First-principles data

MoPtNi2 [Pmm2] by revTPSS → mean atomic volume 12.7 Å³ per atom